First-principles data

1. Ti2Si3C5 (Imm2): r2SCAN meta-GGA shear modulus (Hill average) 104.2 GPa, Young's modulus (Hill average) 265.9 GPa, Poisson's ratio (Hill average) 0.276, longitudinal speed of sound in a polycrystal 9.816 km/s, transverse speed of sound in a polycrystal 5.457 km/s
2. ZrHf2C2 (Immm): DFT (PBEsol) lowest optical phonon at the zone centre (negative if imaginary) 157.3 cm⁻¹, electron-phonon coupling constant λ 0.333, electrons' mean free path at 300 K 7.055 nm
3. AuSI (P-1): HSE06+D3(BJ) highest zone-centre vibration of the computed cell 451.5 cm⁻¹
4. ordered Ba0.5Sr0.5NiO3 (Fm-3m): HSE06 hybrid DFT (remark: doubtful) bulk modulus 126 GPa
5. Zn2TaN3 (Cmc2_1): r2SCAN meta-GGA volume 12.6 Å³ per atom
6. Mg2HgZn2Te5 (R3m): DFT (PBEsol) electron effective mass 0.07 electron masses
7. rutile SnO2 (P42/mnm), -1.2% biaxial strain in the (100) plane: PET-OMat-S+D3(BJ) (machine-learned potential) (remark: without LO-TO splitting) highest zone-center phonon 734 cm⁻¹; vs measured: unstrained SnO2 (rutile, P42/mnm): highest zone-centre phonon = 776 cm⁻¹ (single crystal, B2g, Raman)
8. GeSi2 (P-3m1), at 0.5 GPa: HSE06 hybrid DFT calculated band gap 1.10 eV